Simulation summary

Crystal; Space group; Case; Theory; Remark; Result
β-RbSmMo2O8; -; Sm on the Rb site; r2SCAN with HSE06 band edges; further charges may be stable; "non-4f unpaired-electron count for net charge +2 0.00; non-4f unpaired-electron count for net charge +1 1; non-4f unpaired-electron count for net charge -1 3; non-4f unpaired-electron count for net charge -2 4"
Y0.875La0.125VO3; Pnma; random-alloy phase; r2SCAN+U; -; average sphere-integrated spin moment magnitude per V atom 1.52 Bohr magnetons